First-principles data

Compound & Space group & Case & Functional & Result \\
\hline
diamond-cubic germanium & - & Fe interstitial defect & DD-RSH-CAM & r$_{min}$(Fe–Ge), charge state q = +2 2.56 Å; r$_{min}$(Fe–Ge), charge state q = +1 2.52 Å \\
zinc-blende GeSi & #216 & Fe-for-Si substitution & HSE & r$_{min}$(Fe–Ge), charge state q = 0 2.41 Å; displacement of Fe from the lattice site in charge state 0 0.07 Å; r$_{min}$(Fe–Ge), charge state q = -1 2.40 Å; displacement of Fe from the lattice site in charge state -1 0.06 Å; r$_{min}$(Fe–Ge), charge state q = -2 2.37 Å; displacement of Fe from the lattice site in charge state -2 0.09 Å \\